Simulation summary

We ran r2SCANh on Be8HgCd7Si16As32 [I-4] and found that its formation energy is -0.21 eV/atom.
We ran r2SCAN+U on trigonal PbMn2F6 (lead manganese fluoride) [P-31m] and found that its formation energy is -2.80 eV/atom.
We ran r²SCAN on hexagonal Ca-Au-Al compound CaAu6Al4 [P-6m2] and found that its formation energy is -0.50 eV/atom.
We ran r²SCAN on rhombohedral K-Ba compound KBa [R-3m] and found that its formation energy is 0.02 eV/atom.
When hexagonal Ti3ZnC2 (titanium zinc carbide) [P6_3/mmc] is calculated with r²SCAN, the formation energy is -0.77 eV/atom.
When tetragonal Ra2CuScO4 (radium copper scandium oxide) [P4/mmm] is calculated with r²SCAN, the formation energy is -2.71 eV/atom.
We ran r²SCAN on orthorhombic Ca-Pt-Zn compound CaPtZn [Cmcm] and found that its formation energy is -0.81 eV/atom.
When Ba3HfTa4O15 [P4/mbm] is calculated with r2SCAN+rVV10, the formation energy is -3.40 eV/atom.